Computed values

formula; case; method; remark; out-of-plane polar cation-anion offset in cation plane 7 [Å]; out-of-plane polar cation-anion offset in cation plane 8 [Å]
short-circuited TiN(111)/Al0.67Sc0.33N(0001)/TiN(111) capacitor with a wurtzite film and Ti-terminated electrodes; 8 cation planes thick, ordered alloy with zigzag chains of the rarer cation, rock-salt TiN strained to fit the film, abrupt single-domain model, with 1/3 H added for each outermost cation at its top interface, polarized away from the top interface, planes counted from the interface that the polarization points away from; r²SCAN+rVV10; "not checked against measurements; the electrode is strained by up to 5.6%"; 0.53; 0.57